Computed values

PBEsol ΔSCF on r2SCAN+rVV10 geometries run on Ru(0001)-(1×1)-H with H in all fcc hollows, surface Ru atom (bonded to 3 H and 9 Ru, and to Co of the adsorbate; level with the adsorbate-free surface's top heavy atom) beside reacted Co(CO)3(NO) (turned into C3HCoNO4 (with H from the slab, on H and Ru)), coverage 0.99 per nm² (remark: its lab check passed, but had no case like this; other products may be lower) finished: core-level Ru 3d5/2 binding energy (from the Fermi level, calibrated to one measured line) = 279.72 eV, core-level Ru 3d5/2 binding-energy shift (relative to the substrate's own line) = -0.27 eV